## Mg$_3$Al$_8$Si$_3$P$_{14}$ [Pm]
DFT-PBEsol results
volume per atom: 20.6 A^3/atom

## MgAuInS3 [R3m]
HSEsol results
volume per atom: 23.1 A^3/atom

## calcium tin telluride Ca$_3$SnTe$_4$ [Pm$\bar{3}$m]
r2SCAN+rVV10 results
volume per atom: 31.9 A^3/atom

## Al4V2O11 [R32]
r2SCAN+D4 results
volume per atom: 10.7 A^3/atom

## MgGaSiAs3 [Cc]
r2SCAN+rVV10 results
volume per atom: 23.1 A^3/atom

## lithium bismuth oxide Li$_2$Bi$_2$O$_5$ [C2/m]
DFT-r2SCAN results
volume per atom: 14.2 A^3/atom

## Y2NiBeSi2 [Pmm2]
DFT-r2SCAN results
volume per atom: 17.9 A^3/atom

## intermetallic Hf$_2$TaPt$_6$ [P4/mmm]
DFT-r2SCAN results
volume per atom: 16.3 A^3/atom